First-principles data

Ti$_{2}$Rh$_{3}$Ir$_{3}$ [Pmmm, No. 47]; HSE06; calculated E$_{gap}$: 0.00 eV
Sn$_{2}$Pb$_{3}$S$_{4}$Se [C2, No. 5], copper replacing lead (CuPb) (site 3 of 3), 1 in 15; PBEsol; energy of substitution: 1.37 eV